Calculated properties

According to DFT (PBEsol), Ni substituting for Al at the Σ5 (310)[001] symmetric tilt grain boundary in L12 Al3Sc (0.95 solute atoms per nm²) (remark: not checked against measurements) has a lowest segregation energy relative to the same kind of site in bulk Al3Sc (negative if bound) of -1.09 eV.

At the HSE06 on r2SCAN geometries level, an O atom (bonded to 1 In and 2 Ga; 2.99 Å from the defect) at an O vacancy holding one H (charge -1; as H on metal; the missing O was bonded to 2 Ga and 2 Zn; nearest metals Ga at 1.6 Å, Zn at 1.7 Å, Zn at 2.0 Å, Ga at 2.5 Å and Zn at 3.4 Å) in amorphous InGaZnO4 generated with a cooling rate of 3 K/ps (remark: such values missed their lab check; a learned potential made the glass; it may ionize in a larger cell; metals trap two of the electrons, and in HSE06 such forms are almost never as stable as charge +1) shows a ¹⁷O quadrupole coupling C_Q (eQV_zz/h) of 5.28 MHz.

At the DD-RSH-CAM level, an Au interstitial defect (Au_i) in β-Ga2O3 (remark: this charge state isn't settled) shows a nearest-neighbour Au–O distance, charge state -1 of 2.18 Å.

According to DD-r2SCAN, the Ga self-interstitial (Ga_i) in 3C-GaP (spin state with total moment 0 μB for defect charge +3 and 1 μB for defect charge +2) has a ΔQ (+3/+2) of 1.02 amu^½ Å and a largest atomic displacement between the +3 and +2 charge states of 0.05 Å.

According to RPBE, Zn diffusion along the Σ17 (410)[001] symmetric tilt grain boundary in fcc Cu (remark: the same calculation in r2SCAN missed its lab check; may depend on the cell's width) has an activation energy difference relative to bulk diffusion, along the easiest direction of -1.04 eV and a ΔQ + E_seg for the direction of lowest activation energy, with ΔQ = Qgb − Q_bulk of -1.22 eV.

According to r2SCAN on HSE06 geometries, a F atom occupying an O lattice site next to a La atom occupying a Hf lattice site (FO–LaHf) in ferroelectric orthorhombic HfO2 (charge +1, spin 1/2, on the O site with 3 Hf at a mean 2.10 Å, about C1 symmetry, nucleus: O with 1 O at 2.07 Å, 2 Hf at 2.09 to 2.10 Å and 1 La at 2.31 Å, with the most spin) (remark: a lower, rearranged state exists; the electron may be partly the host's own) has a CQ(¹⁷O) of -7.90 MHz and a N↑ − N↓ in the atom's Voronoi cell of 0.482 electrons.

At the r2SCAN-D4/SMD//B3LYP-D4 level, the aqueous cleavage of the Si-O bond of Si(CH2NH2)(OH)2-OSiH3 (a cluster model of a low-k film or a silane's monolayer) by OH⁻ (3 further explicit waters, etchant at 1 mol/L, associative path) (remark: this method missed its lab check) shows a Gibbs free energy of the reactant complex relative to the separated reactants at 25 °C of -25.5 kJ/mol, a free energy of TS1 (Si–O formation with H transfer) relative to the isolated reactants at 25 °C of 35.5 kJ/mol, a ΔG(separated reactants → intermediate adduct) at 25 °C of 5.3 kJ/mol, a ΔG of TS2 vs. separated reactants (Si–O cleavage, 25 °C) of 22.0 kJ/mol and a ΔGPC relative to isolated reactants (T = 25 °C) of -25.2 kJ/mol.

At the r2SCAN+rVV10 level, one Fe atom adsorbed on a monolayer of h-BN shows an adatom–N bond length (shortest) at the most stable site of 2.21 Å, a vertical distance above the outermost atom of the clean surface, at the minimum-energy site of 2.35 Å, an atoms-in-molecules (AIM) charge at the lowest-energy site of 0.12 e and an abs(ms) of the adatom from Hirshfeld partitioning, lowest-energy adsorption site of 3.93 Bohr magnetons.

According to HISS, a C atom occupying an Al lattice site next to an O vacancy (CAl–VO) in α-Al2O3 (spin state with total moment 1 μB for defect charge 0 and 2 μB for defect charge -1) (remark: it has rearranged away from the named sites; one charge is never the lowest (negative U); the same atoms are lower as another defect) has a ΔQ (0/-1) of 3.69 amu^½ Å and a largest atomic displacement between the 0 and -1 charge states of 0.71 Å.

According to r2SCAN+rVV10, PH3 on clean TaC(100) (adsorbed without dissociation, 0.78/nm²) (remark: this method missed its lab check) has an E_slab+ads − E_slab − E_ads,free of -1.04 eV.

At the optB88-vdW//rev-vdW-DF2 level, the Al(acac)Cl2* → AlCl2* + acac* step on the aluminum-terminated NiAl(100) surface (acac: acetylacetonate) (remark: this method puts whole depositions too far uphill; an adsorbate has partly split) shows a reaction energy relative to isolated adsorbed species, without coadsorbate interactions of 0.44 eV.

At the DD-PBE0 on HSE06 geometries level, a F atom occupying a C lattice site next to a vanadium atom occupying a Si lattice site in 4H-SiC (P63mc) (4H polytype, charge 0, spin 1, on the hexagonal site of Si and the quasi-cubic site of C, about Cs symmetry, nucleus: F with 1 Si at 1.65 Å and 1 V at 1.95 Å, part of the defect, 1.95 Å from the atom with the most spin) (remark: rough, as it's sensitive to the k-mesh) shows a ¹⁹F isotropic hfc constant of -5.43 MHz and a ¹⁹F axial hyperfine parameter (A∥ − a_iso)/2 of 14.4 MHz.

At the RPBE at r2SCAN's lattice level, a C atom occupying an As lattice site next to a Te atom occupying an As lattice site (CAs–TeAs) in ZB GaAs (charge 0, Cs symmetry, local vibrational mode: the highest of 3, mainly a stretch of Ga-C) shows a harmonic frequency calculated in the 64-atom host supercell with one k-point of 577 1/cm.

At the r2SCAN+rVV10 on rev-vdW-DF2 geometries level, an ordered monolayer of the carboxylic acid C7H5F9O2 (R-COOH → RCOO* + ½ H2, R = 1H,1H,2H,2H-perfluorohexyl) on bare Ir(111) (2.24 molecules per nm², 1 per cell) (remark: not checked against measurements) shows a WF of the uncoated surface of 5.64 eV.

According to LAK on r2SCAN geometries, an In atom (bonded to 6 O at 2.05 to 2.59 Å) in amorphous In-Ga-O with In:Ga = 1:1 (defect-free, melt-quenched sample 5) (remark: such values missed their lab check, which had only other elements; a learned potential made the glass; the sign means little, as η is near 1) has a ¹¹⁵In C_Q of 67 MHz.

At the HSE06 on r2SCAN+rVV10 geometries level, wurtzite Al0.67Sc0.33N co-doped with Si on 2.08% of cation sites and C on 2.08% of anion sites (no applied stress, one quasirandom Al31Sc16SiCN47 supercell, single-domain homogeneous reversal by way of the h-BN-type structure) shows a computed energy gap (at the transition state) of 2.65 eV.